Calculated properties

formula & space group & method & electrons per atom (filled shells, Gd 5d) & electrons per atom (filled shells, Gd 4f) & band centre from the valence band top (filled shells, Gd 4f) [eV] & electrons per atom (filled shells, Ru 4d) & band centre from the valence band top (filled shells, Ru 4d) [eV] & electrons per atom (filled shells, I 5p) \\
\hline
Gd7RuI12 & R-3 & r²SCAN+rVV10 & 2.0 & 7.1 & -6.31 & 7.3 & -2.60 & 5.3 \\